Computed values

When C$_{18}$H$_{22}$Cl$_{4}$N$_{6}$O$_{4}$Pt [P$\bar{1}$] is calculated with r2SCAN+rVV10, the shortest H–Cl bond length is 2.30 Å and the shortest Pt–Cl bond length is 2.33 Å.

When K2VO2F3 [Pnma] is calculated with DFT (r2SCAN), the V$_{zz}$(V) is -5.62 ×10²¹ V/m², the vanadium electric field gradient (EFG) asymmetry parameter is 0.21, the V quadrupolar coupling magnitude is 7.07 MHz, the maximum vanadium nuclear quadrupole resonance (NQR) frequency is 1.51 MHz, the V$_{zz}$(O) is 4.05 ×10²¹ V/m² and the oxygen electric field gradient (EFG) asymmetry parameter is 0.83.

When SrMn(SeO$_{4}$)$_{2}$ [R$\bar{3}$] is calculated with r2SCAN+U, the distance to the convex hull is 81 meV per atom and the ρ$_{calc}$ is 4.48 g/cc.

We ran DFT (r2SCAN) on Ti$_{3}$BO [Cmcm] and found that its calculated band gap E$_{g}$ is 0.00 eV.

We ran DFT (r2SCAN) on HfPtGa [P$\bar{6}$2c] and found that its worst-axis resistivity scaling figure of merit ρ$_{0}$ × λ is 86.3 ×10⁻¹⁶ Ω m².

When AuNSr$_{2}$ [R$\bar{3}$m] is calculated with DFT (r2SCAN), the G is 26.1 GPa, the elastic modulus (E) is 66.4 GPa, the Poisson's coefficient ν is 0.27, the ρ$_{calc}$ is 6.62 g/cc, the bulk modulus under hydrostatic loading is 48.1 GPa and the universal anisotropy index (5G_V/G$_{R}$ + K$_{V}$/K$_{R}$ − 6) is 0.49.

When stillwellite-type SrBAsO$_{5}$ is calculated with DFT (r2SCAN), the V$_{zz}$(Sr) is -8.71 ×10²¹ V/m², the strontium electric field gradient (EFG) asymmetry parameter is 0.06, the Sr quadrupolar coupling magnitude is 64.2 MHz, the maximum strontium nuclear quadrupole resonance (NQR) frequency is 10.7 MHz, the V$_{zz}$(B) is 0.81 ×10²¹ V/m² and the boron electric field gradient (EFG) asymmetry parameter is 1.

We ran r2SCAN+U on Cs4Fe3F10 [Cmce] and found that its formation energy per atom is -2.78 eV atom⁻¹.